Calculated properties

orthorhombic Sr<sub>2</sub>Ga(011) (Pnma) by DFT-PBEsol => E<sub>surf</sub> 0.58 J/m2
Li6Au (Cmcm), (221) surface by DFT (r2SCAN) => E<sub>surf</sub> 0.55 J/m2
rhombohedral ThCo<sub>3</sub>(01-15) (R-3m) by DFT (r2SCAN) => E<sub>surf</sub> 1.61 J/m2
Ba2U2O7 (Imma), (011) surface by DFT (r2SCAN) (remark: may be polar) => E<sub>surf</sub> 1.03 J/m2
HgTl2O (R3m), (01-18) surface by DFT (r2SCAN) => E<sub>surf</sub> 0.17 J/m2
tetragonal CaNi<sub>4</sub>P<sub>2</sub>(221) (P4<sub>2</sub>/mnm), non-spin-polarized by DFT (r2SCAN) => E<sub>surf</sub> 1.43 J/m2
cubic YPt<sub>4</sub>Ag(311) (F-43m) by r2SCAN+rVV10 => E<sub>surf</sub> 2.00 J/m2
orthorhombic Ba<sub>2</sub>CdAs<sub>2</sub>(130) (Cmc2<sub>1</sub>) by DFT (r2SCAN) => E<sub>surf</sub> 0.56 J/m2
rhombohedral Y<sub>3</sub>Cu<sub>2</sub>Al<sub>7</sub>(10-10) (R-3m) by DFT (r2SCAN) => E<sub>surf</sub> 1.42 J/m2
cubic CuInAl<sub>4</sub>S<sub>8</sub>(210) (F-43m) by DFT (r2SCAN) => E<sub>surf</sub> 0.56 J/m2
chalcopyrite BeSiAs<sub>2</sub>(100) by DFT (r2SCAN) => E<sub>surf</sub> 1.11 J/m2
orthorhombic RbSbTeO<sub>6</sub>(101) (Imma) by DFT (r2SCAN) => E<sub>surf</sub> 1.00 J/m2
orthorhombic Al<sub>8</sub>GeO<sub>14</sub>(012) (Pmc2<sub>1</sub>) by DFT (r2SCAN) (remark: may be polar) => E<sub>surf</sub> 1.59 J/m2
PbZrO4 (P2/c), (110) surface by r2SCAN+rVV10 => E<sub>surf</sub> 1.37 J/m2
hexagonal Mg<sub>2</sub>PtGa(10-11) (P6<sub>3</sub>/mmc) by DFT (r2SCAN) => E<sub>surf</sub> 1.22 J/m2
orthorhombic Sc<sub>2</sub>Mg<sub>3</sub>Ni<sub>2</sub>(111) (Cmmm), non-spin-polarized by DFT (r2SCAN) => E<sub>surf</sub> 1.14 J/m2
orthorhombic Bi<sub>2</sub>WO<sub>6</sub>(110) (Pca2<sub>1</sub>) by DFT (r2SCAN) (remark: perhaps lowered by a distortion) => E<sub>surf</sub> 0.67 J/m2
orthorhombic Ni<sub>3</sub>Sn(021) (Pmmn), non-spin-polarized by DFT (r2SCAN) => E<sub>surf</sub> 1.64 J/m2
tetragonal Pb<sub>3</sub>Cu<sub>6</sub>ZnFe<sub>2</sub>S<sub>12</sub>(105) (I-4) by DFT (r2SCAN) => E<sub>surf</sub> 0.35 J/m2
orthorhombic ZrMoAl(302) (Amm2) by DFT (r2SCAN) => E<sub>surf</sub> 2.20 J/m2
hexagonal Ti<sub>3</sub>V<sub>2</sub>Si<sub>3</sub>(11-22) (P6<sub>3</sub>/mcm) by DFT (r2SCAN) => E<sub>surf</sub> 2.38 J/m2
Ti4Al2ON (P-3m1), (10-11) surface by DFT (r2SCAN) => E<sub>surf</sub> 1.78 J/m2
orthorhombic La<sub>4</sub>CoNi(102) (Pmc2<sub>1</sub>), non-spin-polarized by DFT (r2SCAN) => E<sub>surf</sub> 0.86 J/m2
tetragonal LaIr<sub>2</sub>Ge<sub>2</sub>(001) (P4/nmm) by DFT (r2SCAN) => E<sub>surf</sub> 1.44 J/m2
monoclinic GeIrS(102) (P2<sub>1</sub>/c) by DFT (r2SCAN) => E<sub>surf</sub> 1.30 J/m2
hexagonal Sc<sub>3</sub>Pd<sub>2</sub>In<sub>3</sub>(10-10) (P-62m) by DFT (r2SCAN) => E<sub>surf</sub> 1.25 J/m2
tetragonal Li<sub>2</sub>ZnSnSe<sub>4</sub>(001) (I-42m) by r2SCAN+rVV10 (remark: may be polar) => E<sub>surf</sub> 1.09 J/m2
monoclinic Pd<sub>4</sub>AuB(111) (C2/m) by DFT (r2SCAN) => E<sub>surf</sub> 1.53 J/m2
cubic MoCr<sub>2</sub>(331) (Fd-3m), non-spin-polarized by r2SCAN+rVV10 => E<sub>surf</sub> 3.65 J/m2
tetragonal Ca<sub>2</sub>PrZn(001) (I4/mmm) by r2SCAN+rVV10 => E<sub>surf</sub> 0.64 J/m2
monoclinic Sc<sub>2</sub>OI<sub>3</sub>(30-1) (C2/m) by r2SCAN+rVV10 => E<sub>surf</sub> 0.13 J/m2
monoclinic Zn<sub>2</sub>Sn<sub>2</sub>SbP<sub>3</sub>(001) (C2) by r2SCAN+rVV10 => E<sub>surf</sub> 0.79 J/m2